DFT results

formula	theory	result
Sb for Si in plane 3 (site 1, with 4 Si as neighbours) at a contact of amorphous Ti0.50Si0.50 on Si, sample 7	PET-MAD (a learned potential, unrelaxed)	segregation energy ΔE_seg vs. bulk 0.436 eV
Ga-doped a-Ti₀.₃₃(Si,Ge)0.67/Si₀.₅Ge₀.₅ interface (sample 4, dopant on Si site 7 of the film, next to 4 Ti, 2 Ge and 2 Si)	HSE06 + spin-orbit coupling	segregation energy ΔE_seg vs. bulk -0.616 eV; Φ_Bn shift 0.00839 eV
amorphous Ti₀.₅₀(Si,Ge)0.50 contact to Si₀.₅Ge₀.₅ with Si replaced by As at film site 6 (neighbouring atoms 2 Ti, 2 Ge and 1 Si, wide sample 6)	r²SCAN (VASP, relaxed)	segregation energy ΔE_seg vs. bulk -1.29 eV; Φ_Bn shift -0.016 eV; excess volume introduced by the dopant 3.70 Å^3
Al replacing Ge in layer 2 at an amorphous Ti₀.₃₃(Si,Ge)0.67 contact to Si₀.₅Ge₀.₅ (sample 4, site 4, nearest neighbours: 1 Ti, 3 Ge, 1 Si)	r²SCAN (our DFT code, on VASP's structure)	segregation energy ΔE_seg vs. bulk -0.876 eV; Φ_Bn shift 0.296 eV
S in a void of the film (site 1, with 1 Ti and 5 Si as neighbours) at a contact of amorphous Ti0.50Si0.50 on Si, wide sample 4	HSE06 + spin-orbit coupling	segregation energy ΔE_seg vs. bulk -2.30 eV; Φ_Bn shift -0.0173 eV
As_Si at the a-Ti₀.₅₀Si₀.₅₀/Si contact (sample 7, plane 1, site 3, neighbours: 4 Ti, 2 Si)	HSE06 + spin-orbit coupling	segregation energy ΔE_seg vs. bulk -1.29 eV; Φ_Bn shift -0.0376 eV
indium impurity occupying silicon site 2 in plane 2, surrounded by 4 Si, at an amorphous Ti₀.₃₃Si₀.₆₇ contact on silicon (sample 4)	r²SCAN (our DFT code, unrelaxed)	segregation energy ΔE_seg vs. bulk -0.445 eV; Φ_Bn shift 0.511 eV
S_Ge in the film at the a-Ti₀.₅₀(Si,Ge)0.50/Si₀.₅Ge₀.₅ interface (sample 17, site 1, neighbors: 3 Ge, 1 Si)	PET-MAD (a learned potential, unrelaxed)	segregation energy ΔE_seg vs. bulk -1.19 eV
Sn for Si in plane 2 (site 1, with 3 Ge and 1 Si as neighbours) at a contact of amorphous Ti0.50(Si,Ge)0.50 on Si0.5Ge0.5, wide sample 2	PET-MAD (a learned potential, unrelaxed)	segregation energy ΔE_seg vs. bulk 0.139 eV
Se_Si defect coordinated to 2 Ge and 2 Si at site 1 in plane 4 of Si₀.₅Ge₀.₅/a-Ti₀.₅₀(Si,Ge)0.50 junction sample 14	r²SCAN (VASP, unrelaxed)	segregation energy ΔE_seg vs. bulk -0.352 eV; Φ_Bn shift -0.597 eV
In impurity with 3 germanium and 4 silicon neighbors in a cavity of the amorphous Ti₀.₅₀(Si,Ge)0.50 overlayer contacting the Si₀.₅Ge₀.₅ substrate (site 2 of sample 15)	PET-MAD (a learned potential, unrelaxed)	segregation energy ΔE_seg vs. bulk 0.586 eV
P_Si in the film at the a-Ti₀.₅₀Si₀.₅₀/Si interface (wide sample 1, site 12, coordination: 7 Ti, 1 Si)	PET-MAD (a learned potential, unrelaxed)	segregation energy ΔE_seg vs. bulk -0.698 eV
interstitial B in an amorphous Co₀.₅₀Si₀.₅₀ contact film on Si (site 1, coordinated to 2 Co, sample 4)	HSE06 + spin-orbit coupling	segregation energy ΔE_seg vs. bulk 0.175 eV; Φ_Bn shift 0.204 eV
Se_Si in the film at the a-Ti₀.₅₀Si₀.₅₀/Si interface (wide sample 1, site 4, coordination: 3 Ti, 3 Si)	PET-MAD (a learned potential, unrelaxed)	segregation energy ΔE_seg vs. bulk -1.23 eV
Ga for Si in the film (site 10, with 6 Ti and 2 Si as neighbours) at a contact of amorphous Ti0.50Si0.50 on Si, sample 15	HSE06 + spin-orbit coupling	segregation energy ΔE_seg vs. bulk -0.76 eV; Φ_Bn shift -0.081 eV
In_Si at the a-Hf₀.₅₀Si₀.₅₀/Si contact (sample 4, plane 1, site 1, neighbours: 1 Hf, 4 Si)	PET-MAD (a learned potential, unrelaxed)	segregation energy ΔE_seg vs. bulk -0.684 eV
boron impurity occupying silicon site 1 in plane 3, surrounded by 4 Si, at an amorphous Ti₀.₅₀Si₀.₅₀ contact on silicon (sample 25)	r²SCAN (VASP, relaxed)	segregation energy ΔE_seg vs. bulk -0.713 eV; Φ_Bn shift 0.532 eV; excess volume introduced by the dopant -11.1 Å^3
Sn-doped a-Ti₀.₆₂Si₀.₃₈/Si contact (sample 3, dopant on Si site 9 in the film, coordination 7 Ti + 2 Si)	PET-MAD (a learned potential, unrelaxed)	segregation energy ΔE_seg vs. bulk 0.874 eV
C for Si in plane 3 (site 4, with 4 Si as neighbours) at a contact of amorphous Ti0.50Si0.50 on Si, sample 14	r²SCAN (VASP, relaxed)	segregation energy ΔE_seg vs. bulk -0.155 eV; Φ_Bn shift 0.0853 eV; excess volume introduced by the dopant -17.7 Å^3
Sn for Si in plane 4 (site 1, with 4 Si as neighbours) at a contact of amorphous Ni0.50Si0.50 on Si, sample 2	HSE06 + spin-orbit coupling	segregation energy ΔE_seg vs. bulk 0.265 eV; Φ_Bn shift -0.0616 eV
antimony impurity occupying silicon site 1 in plane 4, surrounded by 4 Si, at an amorphous Zr₀.₅₀Si₀.₅₀ contact on silicon (sample 2)	r²SCAN (VASP, unrelaxed)	segregation energy ΔE_seg vs. bulk -0.215 eV; Φ_Bn shift -0.639 eV
P_Si defect coordinated to 2 Ge and 2 Si at site 1 in plane 4 of Si₀.₅Ge₀.₅/a-Ti₀.₆₂(Si,Ge)0.38 junction sample 1	r²SCAN (VASP, unrelaxed, k points: 4)	segregation energy ΔE_seg vs. bulk -0.504 eV; Φ_Bn shift -0.752 eV
tin impurity occupying silicon site 1 in plane 4, surrounded by 4 Si, at an amorphous Zr₀.₅₀Si₀.₅₀ contact on silicon (sample 2)	r²SCAN (VASP, relaxed, cells: 2, spin orbit: False)	segregation energy ΔE_seg vs. bulk 0.0962 eV; Φ_Bn shift -0.0195 eV; excess volume introduced by the dopant 6.56 Å^3
C substituting for Ge in plane 2 (site 5, 3 Ge and 1 Si neighbors) at the a-Ti₀.₅₀(Si,Ge)0.50/Si₀.₅Ge₀.₅ interface, wide sample 9	HSE06 (VASP, unrelaxed)	segregation energy ΔE_seg vs. bulk 0.285 eV; Φ_Bn shift 0.0165 eV